crystal & space group & case & method & remark & result \\
\hline
SnZn3Se3Te & P3m1 & - & r2SCAN+rVV10 & - & mean electron effective mass 0.83 electron masses \\
Ti3Cu4 & I4/mmm & -0.5% uniaxial strain along [001] & EAM (force field) & doubtful: it relaxed to a cell whose proportions differ from the given one's by over 8%; without LO-TO splitting & highest zone-center phonon frequency 275 cm⁻¹ \\